{"formula": "hafnium oxide HfO₂", "sg": "#29", "case": "Hᵢ-Si_Hf complex, charge -1, C1 symmetry, local vibrational mode: the highest of 6, mainly a stretch of Si-H", "xc": "PBEsol at r²SCAN's lattice", "harmonic frequency [cm-1]": 2597}
{"formula": "alpha-quartz O₂Si", "case": "Kᵢ-C_Si complex, charge 0, C1 symmetry, local vibrational mode: the 2nd highest of 3, in a phonon gap", "xc": "r²SCAN", "remark": "its lab check passed, but had no case like this", "harmonic frequency [cm-1]": 1032, "harmonic frequency with ¹³C substituted for ¹²C at the defect C atom [cm-1]": 1013}
{"formula": "β-N₄Si₃", "case": "Hᵢ-Si_N complex, charge 0, C1 but nearly Cs symmetry, local vibrational mode: the highest of 2, mainly a stretch of Si-H", "xc": "HSE06 at r²SCAN's lattice", "harmonic frequency [cm-1]": 2265}
{"formula": "otherwise hydrogen-terminated Si(110) surface", "case": "band of the Si-H stretch of SiH bonded to three Si (3 modes per cell) at the reacting site after the step SiH2Cl2(g) → SiHCl2* + H* (at two bonded surface atoms (bare Si and bare Si)), 1.3 nm² cell", "xc": "PBEsol", "remark": "the product may have lower forms", "intensity-weighted mean harmonic frequency [cm-1]": 2097}
{"formula": "bare AlN(10-10)", "case": "band of the Mo-O stretch of O bonded to Al and Mo (mixed with the Al-O stretch of O bonded to Al and Mo; one mode per cell) at the reacting site after the step MoO2Cl2 → MoO2Cl* + Cl*, 0.9 nm² cell", "xc": "rev-vdW-DF2", "remark": "the product may have lower forms", "harmonic vibrational frequency [cm-1]": 772}
{"formula": "bare Ru(0001)", "case": "band of the in-plane vibration of H bonded to three Ru (the higher in wavenumber of 2 such; one mode per cell) at the reacting site after the step EtSH → SEt* + H* (EtSH dissociates at a bond to H), 1.0 nm² cell", "xc": "rev-vdW-DF2", "remark": "such values missed their lab check in r2SCAN+rVV10; the product may have lower forms", "harmonic vibrational frequency [cm-1]": 791}
{"formula": "otherwise hydrogen-terminated Ge(110) surface", "case": "band of the bend of GeH bonded to three Ge (4 modes per cell) at the reacting site before the step Si2H6(g) → Si2H5* + H* (at two bonded surface atoms (bare Ge and bare Ge)), 1.4 nm² cell", "xc": "PBEsol", "intensity-weighted mean harmonic frequency [cm-1]": 541}
{"formula": "4H-SiC", "sg": "P63mc", "case": "interstitial C next to interstitial H, 4H polytype, charge 0, Cs symmetry, local vibrational mode: the 3rd highest of 7, shared by the defect's C and H", "xc": "PBEsol at r²SCAN's lattice", "harmonic frequency [cm-1]": 1355}